First-principles data

According to r2SCAN meta-GGA, 1:2 ordered perovskite Ta2MgBa3O9 has a crystal cohesive energy of 6.60 eV per atom.